Calculated properties

formula & symmetry & system & theory & remark & result \\
\hline
AgNb3O8 & C2/c & - & HSE & without LO-TO splitting & highest-frequency Γ mode without LO–TO splitting 917 1/cm \\
Sb2CrO2Se3 & I4/mmm & - & GGA-PBEsol & - & theoretical band-gap energy 0.00 eV \\
B3N2P & I-4m2 & - & GGA-PBEsol & - & heat of formation -0.62 eV atom⁻¹ \\
ZnRhF6 & R-3 & - & HSE & - & theoretical band-gap energy 2.22 eV \\
Cd2MgSTe2 & Imm2 & - & HSE & - & theoretical band-gap energy 1.76 eV \\
RbYS2 & R-3m & - & GGA-PBEsol & without LO-TO splitting & highest-frequency Γ mode without LO–TO splitting 269 1/cm \\
TlTaF6 & R-3 & - & r²SCAN & - & average ε_∞ 1.905; direction-averaged n(0) 1.380; birefringence n_∥ − n_⊥ relative to the optic axis 0.000 \\
SnSiO4 & Cmmm & +1.5% shear strain between [001] and [010] & PET-OMat-S (machine-learned potential) & - & E_strained − E_unstrained 0.520 meV per atom; σ_shear 1.084 GPa \\
CsZnInBr5Cl & P1 & - & B1WC & - & theoretical band-gap energy 3.99 eV \\
TaMn4Ru & F-43m & -2% biaxial strain in the (111) plane & GGA-PBEsol & - & volume per atom 11.7 A^3/atom \\
Mg3ZnSi2O8 & R-3m & - & DD-r2SCANH+SOC & - & theoretical direct gap E_g,dir 7.756 eV \\
Pb5S2Te3 & C2/m & - & DFT-LDA & - & volume per atom 28.8 A^3/atom \\
Sr2IrRuFe2Ge4 & C222 & - & PET-OMat-S (machine-learned potential) & - & volume per atom 18.8 A^3/atom \\
Ga3Al5As4P4 & R3m & - & GGA-PBEsol & - & theoretical band-gap energy 0.97 eV \\
KLu2FeO6 & R-3 & - & r²SCAN & - & elastic tensor component C44 38.80 GPa; highest spin moment of any atom 2.423 μ_B; ν_H 0.263; polycrystalline longitudinal sound velocity 4.786 km s⁻¹; S-wave velocity of the polycrystalline material 2.715 km s⁻¹; Debye temperature derived from elastic moduli 376.0 K \\
Mg4SnZnO6 & C2/m & - & r2SCAN+D3(BJ)-ATM & - & directionally averaged hole effective mass (harmonic mean) 1.964 m0 \\
Pb3Sn3S4Se2 & P3m1 & +1% uniaxial deformation along [0001] & GGA-PBEsol & - & E_strained − E_unstrained 0.405 meV per atom; stress along the uniaxial loading direction (positive for tension) 0.515 GPa \\
Y2VSbO8 & I-4m2 & - & GGA-PBEsol & - & elastic tensor component C13 89.07 GPa; elastic tensor component C33 290.0 GPa; elastic tensor component C44 44.15 GPa; ν_H 0.338; polycrystalline longitudinal sound velocity 6.441 km s⁻¹; S-wave velocity of the polycrystalline material 3.188 km s⁻¹ \\
ScInS2 & R3m & (0001) biaxial strain, ε = -1.2% & r²SCAN & - & E_strained − E_unstrained 2.570 meV per atom; direction-averaged in-plane stress σ_ip (positive for tension) -1.375 GPa \\
W2O2I3Br5 & P1 & - & HISS+SOC & doubtful: it includes the strain energy of another functional's geometry & energy relative to the composition-weighted average of WOBr4 and WOI4 in their I4 forms 4.074 meV per atom \\
NiAlAs & F-43m & at the lattice parameters of NiAlP & r²SCAN & - & lowest optical phonon frequency at Γ (imaginary shown as negative) 256.3 1/cm \\
TaPt2 & Immm & at 3 GPa & GGA-PBEsol & - & lowest optical phonon frequency at Γ (imaginary shown as negative) 112.2 1/cm \\
A15 W & - & +0.5% uniaxial deformation along [110] & r²SCAN & - & lowest optical phonon frequency at Γ (imaginary shown as negative) 99.72 1/cm \\
Na2PbSe2O8 & R-3m & - & DFT-LDA & - & theoretical direct gap E_g,dir 3.457 eV \\
Ca4MgZnP2As2 & Cm & - & MACE-MPA-0 (machine-learned potential) & - & S-wave velocity of the polycrystalline material 3.020 km s⁻¹; Debye temperature derived from elastic moduli 347.0 K \\
NiAu3 & P4/mmm & - & revTPSS & - & heat of formation 0.05 eV atom⁻¹ \\
MgAsSe3 & R-3 & - & rVV10 & - & elastic tensor component C44 8.86 GPa; highest Γ-point phonon frequency of the simulation cell 277.3 1/cm; ν_H 0.263 \\
InBNP & R3m & - & r²SCAN & doubtful: the gap is so narrow that the bands may be inverted & electron effective mass m* 0.15 m0 \\
Be2Cd3STe4 & Imm2 & P = 4 GPa & r²SCAN & without LO-TO splitting & highest-frequency Γ mode without LO–TO splitting 564 1/cm \\
KSrAs & F-43m & - & GW (G0W0@HSE06) & - & theoretical direct gap E_g,dir 2.548 eV \\
V3Co6Zn2Ga & Immm & - & PET-OMat-S (machine-learned potential) & - & heat of formation -0.20 eV atom⁻¹ \\
Hg3Zn2Se2Te3 & Imm2 & - & TASK & doubtful: the gap is so narrow that the bands may be inverted & electron effective mass m* 0.04 m0 \\